| compound | system | method | remark | cation Bader charge averaged over cation layer 1 on both sides (layer 1 = outermost) [e] | cation Bader charge averaged over cation layer 2 on both sides (layer 1 = outermost) [e] | cation Bader charge averaged over cation layer 3 on both sides (layer 1 = outermost) [e] |
|---|---|---|---|---|---|---|
| a free-standing (010) film of 6 cation layers cut from monoclinic (P21/c) HfO2 | with 3 H2O taken up on each face per 26 Å² cell | r2SCAN+rVV10 | not checked against measurements | 2.67 | 2.65 | 2.65 |